Simulation summary

Si0.5Ge0.5(100)-(2×1), with one H on each dimer atom versus methylated amorphous SiO2 (a model of SiOCH), with 2.8 Si-CH3 and 1.4 OH per nm², initial uptake of bis(ethylcyclopentadienyl)ruthenium with no inhibitor, gas-phase precursor at a pressure of 10 Pa by transition-state theory on r2SCAN+rVV10 (no better than guessing on published processes) (remark: this method missed its lab check on sticking probabilities; first steps on ideal surfaces, not a film's selectivity; one patch of a glass that a learned potential made; the limits are for a further step that takes 1 s or no time; the slab may have a lower form; this approach missed its lab check on selectivity; uptake on SiOCH may be too high) → lower bound of the base-10 logarithm of the relative uptake rate on hydrogen-terminated SiGe versus SiOCH at 150 °C -2.6, upper bound on the difference in log10 uptake rate at 150 °C (H-terminated SiGe minus SiOCH) 1.3